DFT (PBE) predicts that HfZr<sub>4</sub>C<sub>2</sub>N<sub>3</sub> (Cm, #8) has a lattice constant a of 5.677 Å, a lattice constant b of 3.276 Å and a lattice constant c of 13.51 Å. DFT-LDA gives a slab model of the (001) surface of NiCu (≈8-Å-thick layer, film plane {311} in the underlying cubic frame, outermost Cu exchanged for Fe) a mean distance to the nearest neighbour of 2.359 Å, a height between the outermost atoms of 7.021 Å and a distance from a replaced site to the nearest atom of the rest of the film of 2.339 Å. DFT (PBEsol) gives Mg substituting for In (site 1 of 2) in In2GaAlSb4 (P3m1) (under -2.4% of biaxial strain in the (0001) plane (on the ordered crystal's own axes), 1 in 8) a lattice constant a of 4.356 Å, a lattice constant c of 14.92 Å, a mean distance from the doped site to its 4 nearest neighbours of 2.730 Å and a change in volume per atom of 0.180 %. DFT (PBE) predicts that Te substituting for S in NaLi2PS4 (I-4) (1 in 16) has a lattice constant a of 5.735 Å, a lattice constant c of 11.06 Å, a mean distance from the doped site to its nearest neighbour of 2.456 Å and a change in volume per atom of 2.449 %.